Calculated properties

PBE+D3(BJ) run on Au3La (P4/mmm) finished: average DOS within approximately ±0.2 eV of the Fermi level = 0.451 states/eV per atom, mean magnitude of the group velocity on the Fermi surface = 6.444 10⁵ m/s
PET-OMat-S (machine-learned potential) run on ScInBN3 (P-3m1) (remark: without LO-TO splitting) finished: ω_max(Γ) = 1048 cm⁻¹